Simulation summary

Ca3S2Se (space group P-6m2), (11-20) surface, 10.0 Å film | HSE06@PBE | theoretical minimum vertical band gap: 3.018 eV